First-principles data

Calculations on Co2FeAl (111)/InGaO3 (0001) with r²SCAN+rVV10 yield a shortest distance across of 1.76 Å and an interface dipole of -0.39 eV.

With r²SCAN+rVV10, we obtain for the TiSi (001)/Al3Sc (111) interface a work of separation of 2.39 J/m², a work of adhesion (at most twice the metal's surface energy) of 2.39 J/m², a contact angle of 53 degrees and a spacing of 1.92 Å.

With r²SCAN+rVV10, we obtain for TiO2 (110) [P42/mnm]/InP (110) a work of separation of 0.42 J/m², a shortest distance across of 1.61 Å and an interface dipole of 0.78 eV.

Calculations on the interface between Cr3Ga and F-terminated diamond (110) with r²SCAN with HSE06 band edges (remark: this method failed its lab check) yield an electron barrier of 0.74 eV and a hole barrier of 4.56 eV.

Calculations on Bi on 6H-SiC(0001) with r²SCAN with HSE06 band edges (remark: this method failed its lab check) yield an electron barrier of 0.98 eV and a hole barrier of 1.93 eV.

Calculations on the interface between VPd3 and CdS (10-10) with r²SCAN with HSE06 band edges (remark: this method failed its lab check) yield an electron barrier of 0.24 eV and a hole barrier of 1.92 eV.

Calculations on Ca2Si (001)/AsS2 (100) with r²SCAN+rVV10 yield a work of separation of 1.60 J/m², a shortest distance across of 2.19 Å and an interface dipole of -1.82 eV.

Calculations on MnAl (101)/SrMg2N2 (10-11) with r²SCAN+rVV10 (remark: this method failed a lab check: work of separation) yield a work of separation of 0.95 J/m².

With r²SCAN with HSE06 band edges, we obtain for Pt3Sn on InGaP2(001) (remark: this method failed its lab check) an electron barrier of 0.82 eV and a hole barrier of 0.92 eV.

With r²SCAN+rVV10, we obtain for PdCoO2 (0001)/Cs2P3 (001) (remark: this method failed a lab check: work of separation) a work of separation of 1.05 J/m².

With r²SCAN+rVV10, we obtain for Al4C3 (0001)/GeS (100) a work of separation of 0.48 J/m², a shortest distance across of 2.83 Å and an interface dipole of -0.09 eV.

Calculations on B6P (01-12)/AlP (110) with r²SCAN+rVV10 yield a work of separation of 2.32 J/m², a shortest distance across of 1.94 Å and an interface dipole of 0.16 eV.

With r²SCAN+rVV10, we obtain for VP (10-10)/Zr2N2S (0001) (remark: this method failed a lab check: work of separation) a work of separation of 1.54 J/m².

With r²SCAN with hybrid band edges, we obtain for the amorphous Si0.8In0.2O1.9/In2AsP interface (remark: a learned potential made the glass; this method failed its lab check) an electron barrier of 2.47 eV and a hole barrier of 3.878 eV.

With r²SCAN+rVV10 with HSE06 band edges, we obtain for a LaSn3 (100) contact on Cu3NbS4 (100) (remark: this method failed a lab check: a barrier's change between two metals on one substrate) an electron barrier of 0.44 eV and a hole barrier of 2.14 eV.

With r²SCAN+rVV10, we obtain for Zr (10-10)/Ga2Te5 (100) a shortest distance across of 2.75 Å and an interface dipole of -1.88 eV.

With a dielectric-dependent hybrid with spin–orbit coupling, we obtain for PbTiO3/KTa0.5Nb0.5O3 on PbTiO3(001) (remark: this method failed a lab check: barrier for electrons) an electron barrier from the first layer into the second of -0.249 eV.

Calculations on a TaSb2 (10-1) contact on GaP (100) with r²SCAN+rVV10 with HSE06 band edges (remark: this method failed a lab check: a barrier's change between two metals on one substrate) yield an electron barrier of 1.41 eV and a hole barrier of 0.80 eV.

Calculations on a TaC (100) contact on RbLaSe2 (0001) with r²SCAN+rVV10 with HSE06 band edges (remark: this method failed a lab check: a barrier's change between two metals on one substrate) yield an electron barrier of 2.70 eV and a hole barrier of 0.17 eV.

Calculations on the crystalline W3HfN4–amorphous Al2O3 interface, with 7 O/nm² at the interface with r2SCAN (remark: a learned potential made the glass; this method failed its lab check) yield an effective work function of 5.854 eV.

With r²SCAN with hybrid band edges, we obtain for amorphous Mg0.7Hf0.3O1.3 on monolayer MoS2 (remark: a learned potential made the glass; this method failed its lab check) an electron barrier of 3.022 eV and a hole barrier of 0.886 eV.

Calculations on a β-Al1.25In0.25Ga0.5O3/β-AlGaO3 heterostructure on β-Al1.25In0.25Ga0.5O3(−201) with a dielectric-dependent hybrid with spin–orbit coupling yield an electron barrier from the first layer into the second of 0.069 eV, a theoretical first layer's gap of 6.013 eV and a theoretical second layer's gap of 6.209 eV.

Calculations on Pd (100)/MgSiAs2 (110) with r²SCAN+rVV10 (remark: this method failed a lab check: work of separation) yield a work of separation of 3.12 J/m².

Calculations on a Co2Si (001) contact on ScAlN2 (100) [wurtzite (11-20)] with r²SCAN+rVV10 with HSE06 band edges (remark: this method failed a lab check: a barrier's change between two metals on one substrate) yield an electron barrier of 1.74 eV and a hole barrier of 2.47 eV.

Calculations on Pnnm PtGe2(101) on P-4m2 CdZnTe2(001) [zincblende (100)] with r²SCAN+rVV10 with HSE06 band edges (remark: this method failed a lab check: a barrier's change between two metals on one substrate) yield an electron barrier of 0.69 eV and a hole barrier of 0.84 eV.

Calculations on In-for-Si substitution at the abrupt interface of SiO2 with (110)-oriented Si (impurity sheet density 1.59×10¹⁴ cm⁻²) with r2SCAN (remark: includes band bending; an idealized interface; this method failed its lab check) yield a potential step from the dopant (rise of SiO2's bands against Si's) of 0.16 eV.

Calculations on the GaPO4 (01−12)/In (101) interface with r²SCAN+rVV10 yield a spacing of 2.59 Å.

With r²SCAN with HSE06 band edges, we obtain for the interface between VIr and diamond (110) (remark: this method failed its lab check) an electron barrier of 4.21 eV and a hole barrier of 1.09 eV.

Calculations on a CdSnP2 (110)/ZnSe (110) junction with r²SCAN+rVV10 with HSE06 band edges (remark: not checked against measurements) yield a valence offset (film less substrate) of 0.58 eV and a conduction offset (film less substrate) of -0.57 eV.

Calculations on P3121 Te(10-10) on I4/mmm Sr4P2O(101) with r²SCAN+rVV10 yield a work of separation of 0.95 J/m², a shortest distance across of 2.48 Å and an interface dipole of 2.01 eV.

Calculations on BeSiN2 (100)/SrGa4O7 (100) with r²SCAN+rVV10 yield a work of separation of 3.00 J/m², a shortest distance across of 1.62 Å and an interface dipole of -1.69 eV.

With HSE06 with spin–orbit coupling, we obtain for an Al0.25Ga0.75N/Al0.6875Ga0.3125N heterostructure on GaN(0001) (remark: this method failed a lab check: barrier for holes) a hole barrier from the first layer into the second of 0.220 eV.